Simulation summary

Cu atom dissolved interstitially in amorphous Na2Si2O5, charge: 0, configurational average over supercells; DD-PBE0 on r2SCAN geometries (remark: not checked against measurements; a learned potential made the glass; a lower path may be missing; charge or spin leaves the guest in some cells; an electronic state is unsure); ΔE‡ for 10 Å migration from the lowest-energy site 1.28 eV
extra aluminum atom in amorphous SiOₓ where x = 1.75, charge: 0, configurational average over supercells; r2SCAN+rVV10 on r2SCAN geometries (remark: not checked against measurements; the glass is a bond-switching model); ΔE‡ for 10 Å migration from the lowest-energy site 2.26 eV
Ca atom dissolved interstitially in amorphous Si4O5N2, charge: 0, configurational average over supercells; HSE06 on r2SCAN geometries (remark: not checked against measurements; a learned potential made the glass; a lower path may be missing); ΔE‡ for 10 Å migration from the lowest-energy site 2.61 eV
interstitial Rh solute atom in hydrogen-containing amorphous silicon nitride (SiN:H, 20% H), charge: 0, configurational average over supercells; DD-PBE0 on r2SCAN geometries (remark: not checked against measurements; the glass is a bond-switching model; the guest binds to a flaw of the glass in some cells); ΔE‡ for 10 Å migration from the lowest-energy site 2.28 eV
La atom dissolved interstitially in amorphous AlN, charge: +1, configurational average over supercells; r2SCAN+rVV10 on r2SCAN geometries (remark: not checked against measurements; a learned potential made the glass; a lower path may be missing); ΔE‡ for 10 Å migration from the lowest-energy site 4.92 eV
additional Ir atom in F-doped silica glass (SiOF) with 7% F, charge: 0, configurational average over supercells; PBEsol on r2SCAN geometries (remark: not checked against measurements; the glass is a bond-switching model); ΔE‡ for 10 Å migration from the lowest-energy site 2.14 eV
Al atom dissolved interstitially in amorphous Si4O5N2, charge: 0, configurational average over supercells; DD-PBE0 on r2SCAN geometries (remark: not checked against measurements; a learned potential made the glass; charge or spin leaves the guest in some cells; a lower path may be missing); ΔE‡ for 10 Å migration from the lowest-energy site 3.77 eV
Li atom dissolved interstitially in amorphous Nb2O5, charge: +1, configurational average over supercells; PBEsol on r2SCAN geometries (remark: not checked against measurements; a learned potential made the glass); ΔE‡ for 10 Å migration from the lowest-energy site 0.72 eV
an extra Al atom in amorphous SiO2, charge 0, mean over cells; DD-PBE0 on r2SCAN geometries (remark: not checked against measurements; a learned potential made the glass; a lower path may be missing; charge or spin leaves the guest in some cells); ΔE‡ for 10 Å migration from the lowest-energy site 2.84 eV
Sn atom dissolved interstitially in amorphous SiO2, charge: +1, configurational average over supercells; PBEsol on r2SCAN geometries (remark: the same calculation in r2SCAN missed its lab check; a learned potential made the glass); ΔE‡ for 10 Å migration from the lowest-energy site 0.70 eV
Al atom dissolved interstitially in amorphous TeO2, charge: +3, configurational average over supercells; r2SCAN+rVV10 on r2SCAN geometries (remark: not checked against measurements; a learned potential made the glass; a saddle is unconfirmed; a lower path may be missing); ΔE‡ for 10 Å migration from the lowest-energy site 2.99 eV
single Mg atom inserted into an amorphous SiCN:H network with 39 at.% H, charge: 0, configurational average over supercells; r2SCAN (remark: not checked against measurements; the glass is a bond-switching model; a lower path may be missing); ΔE‡ for 10 Å migration from the lowest-energy site 2.82 eV
Ru atom dissolved interstitially in amorphous TiO2, charge: 0, configurational average over supercells; r2SCAN+rVV10 on r2SCAN geometries (remark: not checked against measurements; a learned potential made the glass; a saddle is unconfirmed); ΔE‡ for 10 Å migration from the lowest-energy site 2.13 eV
isolated Zn atom dissolved in a-SiO2 (OH:Si = 1:6), charge: 0, configurational average over supercells; PBEsol on r2SCAN geometries (remark: not checked against measurements; the glass is a bond-switching model; a lower path may be missing); ΔE‡ for 10 Å migration from the lowest-energy site 1.95 eV
interstitial Rh atom in organosilicate glass (SiCOH) with CH3:Si = 1:1, charge: 0, configurational average over supercells; HSE06 on r2SCAN geometries (remark: not checked against measurements; the glass is a bond-switching model); ΔE‡ for 10 Å migration from the lowest-energy site 1.16 eV
interstitial Na atom in hydrogenated amorphous silicon containing 10 at.% hydrogen, charge: +1, configurational average over supercells; r2SCAN+rVV10 on r2SCAN geometries (remark: not checked against measurements; a learned potential made the glass; a saddle is unconfirmed); ΔE‡ for 10 Å migration from the lowest-energy site 1.96 eV
K atom dissolved interstitially in amorphous Al2O3, charge: +1, configurational average over supercells; HSE06 on r2SCAN geometries (remark: not checked against measurements; a learned potential made the glass; a lower path may be missing); ΔE‡ for 10 Å migration from the lowest-energy site 4.03 eV
an extra Be atom in amorphous Si3N4, charge 0, mean over cells; HSE06 on r2SCAN geometries (remark: not checked against measurements; a learned potential made the glass; the guest binds to a flaw of the glass in some cells; a lower path may be missing); ΔE‡ for 10 Å migration from the lowest-energy site 3.20 eV
amorphous SiBCN with 8% H and one added Ca atom, charge: 0, configurational average over supercells; r2SCAN (remark: not checked against measurements; the glass is a bond-switching model; the guest binds to a flaw of the glass in some cells; a lower path may be missing); ΔE‡ for 10 Å migration from the lowest-energy site 2.61 eV
single Pb atom inserted into an amorphous SiCN:H network with 39 at.% H, charge: 0, configurational average over supercells; PBEsol on r2SCAN geometries (remark: not checked against measurements; the glass is a bond-switching model; a lower path may be missing; charge or spin leaves the guest in some cells; an electronic state is unsure); ΔE‡ for 10 Å migration from the lowest-energy site 2.87 eV
Cu atom dissolved interstitially in amorphous ZrSiO4, charge: +1, configurational average over supercells; r2SCAN+rVV10 on r2SCAN geometries (remark: not checked against measurements; a learned potential made the glass); ΔE‡ for 10 Å migration from the lowest-energy site 1.33 eV
Co atom dissolved interstitially in amorphous Si3N4, charge: +1, configurational average over supercells; HSE06 on r2SCAN geometries (remark: not checked against measurements; a learned potential made the glass; the guest binds to a flaw of the glass in some cells; a lower path may be missing); ΔE‡ for 10 Å migration from the lowest-energy site 2.61 eV
amorphous SiBCN with 8% H and one added K atom, charge: +1, configurational average over supercells; r2SCAN+rVV10 on r2SCAN geometries (remark: not checked against measurements; the glass is a bond-switching model; the guest binds to a flaw of the glass in some cells); ΔE‡ for 10 Å migration from the lowest-energy site 1.50 eV
Ru atom dissolved interstitially in amorphous HfSiO4, charge: +2, configurational average over supercells; DD-PBE0 on r2SCAN geometries (remark: not checked against measurements; a learned potential made the glass); ΔE‡ for 10 Å migration from the lowest-energy site 2.17 eV